crystal; system; theory; remark; result
gas-phase reaction ZrMeCl3 → ZrCl3 + Me; -; a collision-limit estimate on r²SCAN-D4//PBE0-D3(BJ); not checked against measurements; "upper-limit estimate of log10(k_∞ / s⁻¹) at T = 200 °C -13.1; upper-limit estimate of log10(k_∞ / s⁻¹) at T = 300 °C -7.8; upper-limit estimate of log10(k_∞ / s⁻¹) at T = 400 °C -4.0"
gas-phase reaction WCl2(NH2)4 → WCl2(NH2)3 + NH2; -; a collision-limit estimate on r²SCAN-D4//PBE0-D3(BJ); not checked against measurements; "upper-limit estimate of log10(k_∞ / s⁻¹) at T = 200 °C -3.7; upper-limit estimate of log10(k_∞ / s⁻¹) at T = 300 °C 0.2; upper-limit estimate of log10(k_∞ / s⁻¹) at T = 400 °C 2.8"
the gas-phase reaction [MoH5]2 → 2 MoH5; -; a collision-limit estimate on r²SCAN-D4//PBE0-D3(BJ); not checked against measurements; "upper-limit estimate of log10(k_∞ / s⁻¹) at T = 200 °C -15.4; upper-limit estimate of log10(k_∞ / s⁻¹) at T = 300 °C -9.4; upper-limit estimate of log10(k_∞ / s⁻¹) at T = 400 °C -5.1"
gas-phase reaction NbCl5(NH2Me) → NbCl5 + MeNH2; -; a collision-limit estimate on CCSD(T)//PBE0-D3(BJ); not checked against measurements; "upper-limit estimate of log10(k_∞ / s⁻¹) at T = 200 °C 4.5; upper-limit estimate of log10(k_∞ / s⁻¹) at T = 300 °C 6.8; upper-limit estimate of log10(k_∞ / s⁻¹) at T = 400 °C 8.5"
gas-phase reaction SbBr3 → SbBr2 + Br; -; a collision-limit estimate on ωB97M-V//PBE0-D3(BJ); not checked against measurements; "upper-limit estimate of log10(k_∞ / s⁻¹) at T = 200 °C -11.2; upper-limit estimate of log10(k_∞ / s⁻¹) at T = 300 °C -6.2; upper-limit estimate of log10(k_∞ / s⁻¹) at T = 400 °C -2.8"
gas-phase reaction RhCl(cod) → RhCl + cod; cod: 1,5-cyclooctadiene; a collision-limit estimate on ωB97M(2)//PBE0-D3(BJ); "not checked against measurements; spin-orbit coupling is treated only roughly"; "upper-limit estimate of log10(k_∞ / s⁻¹) at T = 200 °C -20.8; upper-limit estimate of log10(k_∞ / s⁻¹) at T = 300 °C -13.8; upper-limit estimate of log10(k_∞ / s⁻¹) at T = 400 °C -8.9"
gas-phase reaction MoCl4(NCMe)2 → MoCl3(NCMe)2 + Cl; NCMe: acetonitrile; a collision-limit estimate on CCSD(T)//PBE0-D3(BJ); "not checked against measurements; a ground state's spin is unsure"; "upper-limit estimate of log10(k_∞ / s⁻¹) at T = 200 °C -13.0; upper-limit estimate of log10(k_∞ / s⁻¹) at T = 300 °C -7.8; upper-limit estimate of log10(k_∞ / s⁻¹) at T = 400 °C -4.2"
gas-phase reaction Sc(guan)3 → Sc(guan)2 + guan; guan: N,N'-diisopropyl-2-dimethylamidoguanidinato; a collision-limit estimate on r²SCAN-D4//PBE0-D3(BJ); "not checked against measurements; the functionals disagree widely"; "upper-limit estimate of log10(k_∞ / s⁻¹) at T = 200 °C -23.9; upper-limit estimate of log10(k_∞ / s⁻¹) at T = 300 °C -15.6; upper-limit estimate of log10(k_∞ / s⁻¹) at T = 400 °C -9.8"
gas-phase reaction Pt(CO)3(CNMe) → Pt(CO)2(CNMe) + CO; CNMe: methyl isocyanide; a collision-limit estimate on PBE0-D3(BJ); "not checked against measurements; at the collision or kT/h limit"; upper-limit estimate of log10(k_∞ / s⁻¹) at T = 400 °C 13.1
the gas-phase reaction AgMe → Ag + Me; -; a collision-limit estimate on ωB97M(2)//PBE0-D3(BJ); not checked against measurements; "upper-limit estimate of log10(k_∞ / s⁻¹) at T = 200 °C -4.3; upper-limit estimate of log10(k_∞ / s⁻¹) at T = 300 °C -0.8; upper-limit estimate of log10(k_∞ / s⁻¹) at T = 400 °C 1.7"
gas-phase reaction V(tBu)4 → V(tBu)3 + tBu; -; a collision-limit estimate on ωB97M(2)//PBE0-D3(BJ); not checked against measurements; "upper-limit estimate of log10(k_∞ / s⁻¹) at T = 200 °C 4.1; upper-limit estimate of log10(k_∞ / s⁻¹) at T = 300 °C 7.0; upper-limit estimate of log10(k_∞ / s⁻¹) at T = 400 °C 9.1"
gas-phase reaction RuCp(dmpd) → RuCp + dmpd; dmpd: 2,4-dimethylpentadienyl; a collision-limit estimate on ωB97M-V//PBE0-D3(BJ); "not checked against measurements; unsure, as CCSD(T) disagrees"; "upper-limit estimate of log10(k_∞ / s⁻¹) at T = 200 °C -34.0; upper-limit estimate of log10(k_∞ / s⁻¹) at T = 300 °C -24.4; upper-limit estimate of log10(k_∞ / s⁻¹) at T = 400 °C -17.7"
the gas-phase reaction SiF3I → SiF2I + F; -; a collision-limit estimate on ωB97M(2)//PBE0-D3(BJ); not checked against measurements; "upper-limit estimate of log10(k_∞ / s⁻¹) at T = 200 °C -53.8; upper-limit estimate of log10(k_∞ / s⁻¹) at T = 300 °C -41.2; upper-limit estimate of log10(k_∞ / s⁻¹) at T = 400 °C -32.4"
the gas-phase reaction SeHCl → SeH + Cl; -; a collision-limit estimate on ωB97M-V//PBE0-D3(BJ); not checked against measurements; "upper-limit estimate of log10(k_∞ / s⁻¹) at T = 200 °C -11.8; upper-limit estimate of log10(k_∞ / s⁻¹) at T = 300 °C -7.1; upper-limit estimate of log10(k_∞ / s⁻¹) at T = 400 °C -3.7"
gas-phase reaction OsO3 → OsO2 + O; -; a collision-limit estimate on ωB97M-V//PBE0-D3(BJ); not checked against measurements; "upper-limit estimate of log10(k_∞ / s⁻¹) at T = 200 °C -45.4; upper-limit estimate of log10(k_∞ / s⁻¹) at T = 300 °C -34.3; upper-limit estimate of log10(k_∞ / s⁻¹) at T = 400 °C -26.5"
gas-phase reaction Zr(GeH3)(NMe2)3 → Zr(NMe2)3 + GeH3; -; a collision-limit estimate on ωB97M-V//PBE0-D3(BJ); not checked against measurements; "upper-limit estimate of log10(k_∞ / s⁻¹) at T = 200 °C -12.6; upper-limit estimate of log10(k_∞ / s⁻¹) at T = 300 °C -7.2; upper-limit estimate of log10(k_∞ / s⁻¹) at T = 400 °C -3.4"